Q: What does r²SCAN+rVV10 give for initially bare rutile GeO2(110), after adsorbing 3.7 HF per nm² (1.07 nm² cell) (remark: from a provisional projection; sensitive to the slab's thickness)?
A: The ICOHP(F-Ge), mean for added F bonded to 1 Ge is -6.69 eV and the mean BO(F–Ge) by ICOBI, added F bonded to 1 Ge is 0.55.